First-principles data

Bi2In5Te (I4/mcm, no. 140)
functional: r2SCAN+rVV10, with independent particles
film extinction coefficient at 193 nm: 1.92
film refractive index at 193 nm: 0.46

Al5CoFe4 (P4/mmm, no. 123)
functional: r2SCAN, with independent particles
film extinction coefficient at 193 nm: 2.35
film refractive index at 193 nm: 2.11

DyCu3Mn4O12 (Im-3)
functional: r2SCAN, with independent particles
film extinction coefficient at 193 nm: 0.94
film refractive index at 193 nm: 1.65

double perovskite strontium copper tellurate
functional: r2SCAN+U with the gap of HSE06, with independent particles
film extinction coefficient at 193 nm: 0.48
film refractive index at 193 nm: 2.05

vanadium(II) oxide (Pmmn, no. 59)
functional: r2SCAN+U with the gap of HSE06, with independent particles
film extinction coefficient at 193 nm: 0.72
film refractive index at 193 nm: 1.19

InBiO4 (Cmmm, no. 65)
functional: r2SCAN, with independent particles
film extinction coefficient at 193 nm: 0.69
film refractive index at 193 nm: 2.15
film thickness required to reach an optical density of 3 at 193 nm: 151 nm

Sb4Te2Se (R-3m, no. 166)
functional: r2SCAN+D4, with independent particles
film extinction coefficient at 193 nm: 1.43
film refractive index at 193 nm: 0.91

D011 nickel trialuminide
functional: r2SCAN, with independent particles
film extinction coefficient at 193 nm: 2.39
film refractive index at 193 nm: 0.81
film thickness required to reach an optical density of 3 at 193 nm: 48 nm

Sn2K2S5 (C2/c, no. 15)
functional: r2SCAN+rVV10 with the gap of HSE06, with independent particles
film extinction coefficient at 193 nm: 1.61
film refractive index at 193 nm: 2.58

Mn2Sc (Cmcm, no. 63)
functional: r2SCAN, with independent particles
film extinction coefficient at 193 nm: 1.77
film refractive index at 193 nm: 1.01
film thickness required to reach an optical density of 3 at 193 nm: 64 nm

W2Cu3O9 (Pnma, no. 62)
functional: r2SCAN+U with the gap of HSE06, with independent particles
film extinction coefficient at 193 nm: 0.38
film refractive index at 193 nm: 2.44

MoSi2-type PdZr2
functional: r2SCAN, with independent particles
film extinction coefficient at 193 nm: 2.31
film refractive index at 193 nm: 1.23
film thickness required to reach an optical density of 3 at 193 nm: 48 nm

In2BiSe3 (Immm, no. 71)
functional: r2SCAN+rVV10, with independent particles
film extinction coefficient at 193 nm: 1.54
film refractive index at 193 nm: 1.10

Ca5Ge3 (I4/mcm)
functional: r2SCAN, with independent particles
film extinction coefficient at 193 nm: 1.70
film refractive index at 193 nm: 1.17

Sc3SbTe2 (R-3m, no. 166)
functional: r2SCAN+rVV10, with independent particles
film extinction coefficient at 193 nm: 2.01
film refractive index at 193 nm: 1.82

Pd12Mn3Hf (P4/mmm, no. 123)
functional: r2SCAN, with independent particles
film extinction coefficient at 193 nm: 1.79
film refractive index at 193 nm: 1.06

Zr2B (Cmcm, no. 63)
functional: r2SCAN, with independent particles
film extinction coefficient at 193 nm: 2.01
film refractive index at 193 nm: 1.45
film thickness required to reach an optical density of 3 at 193 nm: 54 nm

guanajuatite (bismuth triselenide)
functional: r2SCAN+rVV10 with the gap of HSE06, with independent particles
film extinction coefficient at 193 nm: 1.87
film refractive index at 193 nm: 0.82

Ir2Co (Immm, no. 71)
functional: r2SCAN, with independent particles
film extinction coefficient at 193 nm: 2.00
film refractive index at 193 nm: 1.03
film thickness required to reach an optical density of 3 at 193 nm: 56 nm

Ni4Zr3Si4 (Immm, no. 71)
functional: r2SCAN, with independent particles
film extinction coefficient at 193 nm: 2.31
film refractive index at 193 nm: 1.87
film thickness required to reach an optical density of 3 at 193 nm: 46 nm

Ir3NiNp2 (R-3m, no. 166)
functional: r2SCAN, with independent particles
film extinction coefficient at 193 nm: 2.21
film refractive index at 193 nm: 1.44
film thickness required to reach an optical density of 3 at 193 nm: 49 nm

Tm3MgIr4 (R-3m)
functional: r2SCAN, with independent particles
film extinction coefficient at 193 nm: 2.22
film refractive index at 193 nm: 1.60
film thickness required to reach an optical density of 3 at 193 nm: 49 nm

Gd2W4O15 (P21/c)
functional: r2SCAN+U with the gap of HSE06, with independent particles
film extinction coefficient at 193 nm: 0.68
film refractive index at 193 nm: 2.69

NiTbSb2 (P4/nmm, no. 129)
functional: r2SCAN, with independent particles
film extinction coefficient at 193 nm: 2.27
film refractive index at 193 nm: 1.52
film thickness required to reach an optical density of 3 at 193 nm: 48 nm